Computed values

famatinite-type Ga₃InP₄
functional: r²SCAN
net magnetization: 0.00 μB/atom

AlCOSc [#166], temperature: 300, grain: 20
functional: r²SCAN
lattice thermal conductivity along [001] at 300 K obtained by solving the BTE with r2SCAN force constants: 17.10 W m⁻¹ K⁻¹

Ga7Pb2 [P-31m], gap: HSE06, wavelength: 248, period: 100, width: 30, height: 150
functional: an index that was given by hand
remark: with an index that was given by hand
wire-grid polarizer extinction ratio at 248 nm: 17.6 dB
wire-grid polarizer transmittance at 248 nm: 66 %
real part of the film's complex refractive index at 248 nm: 0.19
film k at 248 nm: 2.82

MnO₅V₂ [#63]
functional: r²SCAN
average volume per atom: 13.0 Å³ per atom